Simulation summary

We ran HSE06 on the tin-hydrogen pair (Sn_Si–H_i) in diamond cubic silicon (Fd-3m, cubic) (charge 0, spin 1/2, about C3v symmetry, nucleus: Si with 4 Si at 2.35 to 2.36 Å, 6.02 Å from the atom with the most spin, mean of 3 alike) (remark: this charge is never the stable one; sensitive to the k-mesh; rough, as it's sensitive to the k-mesh; the isotropic part lacks core polarization) and found that its eigenvalue of A(²⁹Si) closest to zero is -5.22 MHz, its ²⁹Si principal hyperfine coupling constant (intermediate in magnitude) is -5.64 MHz and its ²⁹Si principal hyperfine coupling constant of largest magnitude is -10.1 MHz. We ran HSE06 on O on C's site next to a vacancy of Si in 4H-SiC (P63mc) (4H polytype, charge -1, spin 1/2, on the hexagonal site of C and the quasi-cubic site of Si, about C1 symmetry, nucleus: Si with 4 C at 1.83 to 1.91 Å, 1.83 Å from the atom with the most spin) (remark: the isotropic part lacks core polarization) and found that its eigenvalue of A(²⁹Si) closest to zero is 31.2 MHz, its ²⁹Si principal hyperfine coupling constant (intermediate in magnitude) is 31.6 MHz and its ²⁹Si principal hyperfine coupling constant of largest magnitude is 33.2 MHz.